At the r²SCAN level, NpPd2Si2 (space group I4/mmm) (+2.4% (110) biaxial strain) (remark: not the ground state; doubtful: the result may have an error that comes from the set-up or the analysis) shows a maximum spin magnetic moment on a single atom of 3.668 μ_B.

At the r2SCAN+D3(BJ) level, CClN (space group I4mm) shows a formation enthalpy of 0.31 eV atom⁻¹.

According to PBEsol+SOC, CePd2Zn3 (space group P6/mmm) has a magnetization M of 0.14 Bohr magnetons per atom.

According to HSE, MgScAlTe4 (space group I-4) (uniaxial [110] strain of +0.5%) (remark: doubtful) has a directional harmonic mean hole mass ⟨1/mh*⟩⁻¹ of 0.926 m_0.

At the HSE level, Sr2IrCoSi2 (space group P-4m2) shows a density of states N(E) averaged over approximately EF ± 0.2 eV of 0.361 states/eV per atom.

At the GGA-PBEsol level, Ga4AlP5 (space group I-4m2) (at 3 GPa) shows a median of the energy distribution of optical transitions of 4.570 eV.

At the GGA-PBEsol level, Pb2SnTiO6 (space group P4/mmm) shows a directional harmonic mean hole mass ⟨1/mh*⟩⁻¹ of 0.469 m_0.

At the r²SCAN level, Au6Cu2Zn (space group Fmmm) shows an a of 4.137 Å, a cell length b of 11.18 Å, a length of lattice vector c of 12.29 Å, a density ρ of 16.06 g/cm^3 and an average nearest-neighbour interatomic distance of 2.670 Å.

According to HSE06+D3, AlIn3Se4 (space group Cm) (P1-ordered, unlike-pair fraction 0%) has a V/N of 28.9 Å³ per atom.

At the r²SCAN level, Au9CuNi2 (space group Cmmm) shows a formation enthalpy of 0.02 eV atom⁻¹.

At the vdW-DF3-opt1 level, Sc4CuAuAg6 (space group I4mm) shows a density of states N(E) averaged over approximately EF ± 0.4 eV of 0.383 states/eV per atom.

According to GGA-PBEsol, LaTiNi2Ge2 (space group P-3m1) (+3% (0001) biaxial strain) has a V/N of 17.5 Å³ per atom.